We ran transition-state theory on optB88-vdW//r2SCAN+rVV10 on the reaction [C5H7O2]* + Ru(cymene)(chd) → [C5H7O2]Ru(cymene)* + chd (Ru(cymene)(chd) = (1,3-cyclohexadiene)(p-cymene)ruthenium) at a full inhibitor layer of acetylacetone (enol) (bound by Hacac + NH2* → C5H7O2* + NH3; 3.4 per nm²) on a-Si3N4 slab terminated by NH2 (4.3 nm⁻²) and NH (4.3 nm⁻²) (surface cell area 1.16 nm², p = 10 Pa) (remark: not checked against measurements; its edge-sharing tetrahedra may be unusually reactive; no saddle was found; one patch of a glass that a learned potential made; the products lie above the transition state; the slab has a lower form; with estimated vibrations) and found that its log10 of net reaction events per site per second at 150 °C, disregarding competing reactions is -20.2, its log10 of net reaction events per site per second at 250 °C, disregarding competing reactions is -16.0 and its log10 of net reaction events per site per second at 350 °C, disregarding competing reactions is -13.2.

We ran transition-state theory on r2SCAN+rVV10 on the reaction Ru(tmm)(CO)3 → C7H5O3Ru* + H* (by C-H scission; Ru(tmm)(CO)3 = tricarbonyl(trimethylenemethane)ruthenium) at a full inhibitor layer of butanal (bound by butanal → C4H7O* + ½ H2; 4.0 per nm²), less one molecule per cell, on bare (110) face of tungsten (surface cell area 1.48 nm², p = 10 Pa) (remark: not checked against measurements; from a constrained structure, not a true saddle; no path to this product was searched; the inhibitors move aside, over an unknown barrier; the top may be a constrained point on the way into the layer; with estimated vibrations) and found that its log10 of net reaction events per site per second at 150 °C, disregarding competing reactions is -4.6, its log10 of net reaction events per site per second at 250 °C, disregarding competing reactions is -4.4 and its log10 of net reaction events per site per second at 350 °C, disregarding competing reactions is -4.2.

We ran transition-state theory on r2SCAN+rVV10 on the reaction Hf(NMe2)4 → HfC8H24N4(H)* (in which the surface's O-H bond parts, with what it took from the surface in brackets; Hf(NMe2)4 = tetrakis(dimethylamido)hafnium) at a full inhibitor layer of HCOOH (bound by HCOOH + OH* → CHO2* + H2O; 6.7 per nm²), less one molecule per cell, on a-HfO2 (6.7 OH/nm²) (surface cell area 1.19 nm², p = 10 Pa) (remark: not checked against measurements; an unconfirmed saddle; one patch of a glass that a learned potential made; the product can fall back, so it assumes a further step that takes 1 s; with estimated vibrations) and found that its log10 of net reaction events per site per second at 150 °C, disregarding competing reactions is -10.5, its log10 of net reaction events per site per second at 250 °C, disregarding competing reactions is -12.5 and its log10 of net reaction events per site per second at 350 °C, disregarding competing reactions is -13.8.

When the reaction Ru(tmm)(CO)3 → C7H5O3Ru* + H* (by C-H scission; Ru(tmm)(CO)3 = tricarbonyl(trimethylenemethane)ruthenium) at a full inhibitor layer of benzenethiol (bound by PhSH → C6H5S* + ½ H2; 1.9 per nm²) on bare (0001) face of ruthenium (surface cell area 1.57 nm², p = 10 Pa) is calculated with transition-state theory on rev-vdW-DF2//r2SCAN+rVV10 (remark: not checked against measurements; assumes that the H is carried off; the inhibitors move aside, over an unknown barrier; the top may be a constrained point on the way into the layer; with estimated vibrations), the log10 of net reaction events per site per second at 150 °C, disregarding competing reactions is -8.8, the log10 of net reaction events per site per second at 250 °C, disregarding competing reactions is -7.4 and the log10 of net reaction events per site per second at 350 °C, disregarding competing reactions is -6.3.